Calculated properties

PBEsol predicts that TaMoN2 (space group P-3m1) (remark: doubtful: it includes the strain energy of another functional's geometry) has a formation enthalpy of -0.9 eV/atom.
PBE gives Pt2STe (space group R3m, No. 160) (remark: doubtful: it includes the strain energy of another functional's geometry) a formation enthalpy of -0.2 eV/atom.
MACE-MPA-0 (machine-learned potential) gives ZrSnO4 (space group I41/a, No. 88) a formation enthalpy of -2.6 eV/atom.
PBE gives Mg2ZnO3 (space group Immm, No. 71) a formation enthalpy of -2.3 eV/atom.
MACE-MPA-0 (machine-learned potential) gives GeSiO4 (space group P2/c) a formation enthalpy of -2.2 eV/atom.
PBE+D3(BJ) gives CaAl2SnO6 (space group R-3, No. 148) (remark: doubtful: it includes the strain energy of another functional's geometry) a formation enthalpy of -2.6 eV/atom.
MACE-MPA-0 (machine-learned potential) gives Ni2SbTe2 (space group P63/mmc, No. 194) a formation enthalpy of -0.3 eV/atom.
PBEsol gives TiO2 (space group Pnma, No. 62) a formation enthalpy of -3.1 eV/atom. When TiO2 (rutile, P42/mnm) is measured, the formation enthalpy is -218 kcal/mol (298 K).